DFT results

* RuFeP4 in P2/m, monoclinic: r²SCAN shifted to the HSE06 gap index of refraction along b at a wavelength of 589 nm 3.99, principal refractive index at 589 nm (axis inclined 7° to c) 4.43, principal refractive index at 589 nm (axis close to the bc-plane normal) 4.59
* Ta2Ru5B2As in P4/mbm: r2SCAN formation enthalpy -0.54 eV/atom
* Ba3Ga3NbSi2O14 in P321: r2SCAN B/G 2.07, longitudinal sound velocity 5.70 km s⁻¹, transverse sound velocity 3.09 km s⁻¹, average sound velocity 3.45 km s⁻¹, T_D 423 K, minimum phonon thermal conductivity 1.1 W/mK
* SnSrO3 in Cmcm, orthorhombic: r2SCAN average partial charge on strontium by Bader partitioning 1.60 e, average partial charge on tin by Bader partitioning 2.50 e, average partial charge on oxygen by Bader partitioning -1.37 e